{"compound": "CsBeBr₃", "space_group": "C2/m, no. 12", "system": "neutral V_Be, 40 atoms per supercell, pure elements as reference", "method": "HSE06 hybrid DFT", "remark": "doubtful: it includes the strain energy of another functional's geometry", "E_form [eV]": 4.60}